DFT results

- Rb4Sn3Br12 in R-3: r2SCAN+rVV10 volumetric mass density 4.03 g/cm³, energy relative to competing phases 45 meV/atom, cohesion energy 2.98 eV atom⁻¹
- MnCuBe4 intermetallic in F-43m: GGA-PBE atomic volume 9.3 A^3/atom
- PHCl8 in Cm: r2SCAN+D4 atomic volume 27.4 A^3/atom
- lutetium platinum silicide Lu3Pt4Si4 in Immm: r²SCAN net magnetic moment μ 0.00 μB per atom
- InSbO4 in P21212: r2SCANh calculated lowest direct bandgap 2.65 eV, volumetric mass density 7.00 g/cm³ [experiment: InSbO4 (monoclinic): density 6.89 g/cm³]
- radium iron oxide RaFeO3 in C2/c: r2SCAN+U atomic volume 15.0 A^3/atom
- Li3AuO in Pm-3m: a learned potential, on a structure that the potential relaxed and DFT didn't volume after relaxation with a machine-learning interatomic potential instead of DFT 11.91 A^3/atom, MLFF formation energy E_form of the MLFF-optimised structure without DFT re-optimisation -1.242 eV atom⁻¹, MLP-predicted formation energy with respect to competing phases for a structure relaxed by the MLP only, without DFT 191 meV/atom
- Hf6SnSi2 in P-6, no spin: r²SCAN shear elastic modulus 81 GPa, Young modulus 203 GPa
- Sc3Ni2CdAl3 intermetallic in P-6: r²SCAN volumetric mass density 4.84 g/cm³, cohesion energy 4.26 eV atom⁻¹, density of states at the Fermi energy 0.40 per eV per atom
- RuRh4Ga5 intermetallic in R-3m: r²SCAN volumetric mass density 10.61 g/cm³, energy relative to competing phases 3 meV/atom, cohesion energy 4.91 eV atom⁻¹, density of states at the Fermi energy 0.20 per eV per atom
- cesium rubidium thallium selenide CsRb2TlSe2 in P21/m: r2SCAN+rVV10 ΔHf -1.09 eV atom⁻¹
- potassium phosphide K3P in P63/mmc: GW (G₀W₀@r2SCAN) calculated band gap 1.10 eV